{"formula": "interstitial O in amorphous In-Zn-O with an In/Zn atomic ratio of 1/3", "case": "at a site where it rests at charge 0 as a peroxide ion, with O bonded to Zn at 1.94 Å, In at 2.17 Å, and O bonded to Zn at 1.98 Å, In at 2.24 Å, In at 2.63 Å", "xc": "HSE06 (relaxed in HSE06)", "remark": "a learned potential made the glass; not checked against measurements, and a related check on crystals missed; one site in one model", "(0/−1) CTL below the CBM [eV]": 0.20, "(0/−1) CTL above the VBM [eV]": 1.98}
{"formula": "F on O's site in amorphous Ga-Zn oxide (Ga:Zn = 2:1)", "case": "at an O site originally bonded to Ga at 1.83 Å, Ga at 1.94 Å, Zn at 2.09 Å", "xc": "r²SCAN", "remark": "a learned potential made the glass; not checked against measurements; one site in one model", "(+1/−1) CTL below the CBM [eV]": -0.73}
{"formula": "O_i in a-Ga2O3", "case": "peroxo species when q = 0, r(O–Ga) = 2.07, 2.08 Å and, for the partner atom, r(O′–Ga) = 1.92, 1.96 Å", "xc": "r²SCAN", "remark": "a learned potential made the glass; not checked against measurements, and a related check on crystals missed; the RPA puts such levels lower in energy; one site in one model", "(0/−2) CTL below the CBM [eV]": 1.20}
{"formula": "interstitial H in amorphous In-Ga-O with an In/Ga atomic ratio of 1/2", "case": "180-atom supercell, sample 1", "xc": "DD-PBE0", "remark": "a learned potential made the glass; not checked against measurements", "energy below the CB edge at which the formation energies of the most stable +1 site and the most stable -1 site cross (hydride only for charge -1) [eV]": -0.23, "Ec − E(+1/-1), lowest-energy site for each charge state [eV]": 0.12}